Calculated properties

Compound; Space group; Functional; Result
Ag2SnGeTe4; Fmm2; HSE06; calculated band gap 0.3 eV
C16H6F10N2; P-1; r2SCAN+rVV10; "electron density of states mass 11 m_e; effective density of conduction states at 300 K 8.8e+20 per cm³; distance to the next conduction band 1.05 eV; hole mass 2.7 m_e; hole density of states mass 2.7 m_e; effective density of valence states at 300 K 1.1e+20 per cm³"